Computed values

Task: estimate the DFT-r2SCAN result for Sr2Ni2In (C2/c, #15).
Answer: Ni 3d orbital occupancy per atom 9.1, centre of gravity of the occupied Ni 3d states with respect to the Fermi energy -1.44 eV, In 5s orbital occupancy per atom 1.6, centre of gravity of the occupied In 5s states with respect to the Fermi energy -5.66 eV, In 5p orbital occupancy per atom 2.9 and centre of gravity of the occupied In 5p states with respect to the Fermi energy -2.01 eV

Task: estimate the r²SCAN+rVV10 result for Cs2PaSeI5 (I4mm).
Answer: ⟨q_Bader⟩(Cs) 0.84 e, ⟨q_Bader⟩(Pa) 2.11 e, ⟨q_Bader⟩(Se) -0.88 e and ⟨q_Bader⟩(I) -0.58 e